DFT results

| formula | space group | system | method | result |
|---|---|---|---|---|
| CsGaBr₄ | Pnma | neutral vacant Cs site, 24-atom simulation cell | GGA-PBEsol | average outward breathing displacement of the defect's nearest neighbours -0.017 Å; largest host-atom relaxation distance 1.205 Å |
| CuPS | Pnma | neutral Cu interstitial, 24-atom simulation cell | r²SCAN | largest host-atom relaxation distance 0.167 Å |